Computed values

the reaction Ru(PhEt)(chd)* → Ru(cyclo[C(CH2CH2)CHCHCHCHCH])(chd)* + H* on Ru(10-15) precovered with 1.2 PhEt per nm², 1.69 nm² cell, PhEt: ethylbenzene, chd: 1,3-cyclohexadiene; harmonic transition-state theory on rev-vdW-DF2 (remark: this method missed its lab check on clean surfaces' barriers; may be too fast, as any rise to the separated fragments isn't counted); log10 of the reactive sticking coefficient at 300 °C, neglecting site blocking by the layer: 0.0
splitting of surface-bound CH₃CH₂I into surface-bound CH₂CH₂I and H on the molybdenum (110) surface already carrying 2.3 cyclopentadienyl ligands per square nanometer, 1.75 nm² cell; harmonic transition-state theory on RPBE//rev-vdW-DF2 (remark: any barrier to entering the layer is left out; the saddle is mainly another motion than the bond's breaking; further bonds break past the saddle); log10 of the reactive sticking coefficient at 300 °C, neglecting site blocking by the layer: -3.6